Simulation summary

Crystal; Space group; System; Functional; Mean distance to the closest neighbouring atom [Å]; Geometric slab thickness excluding atomic radii [Å]; Smallest interatomic separation [Å]
(001) rock-salt columbium carbide surface; No. 225; film thickness 6.7 Å; r2SCAN meta-GGA; 2.166; 4.614; 2.085
(001) rock-salt scandium monobismuthide surface; -; film thickness 9.0 Å; DFT (PBEsol); 2.915; 6.203; 2.855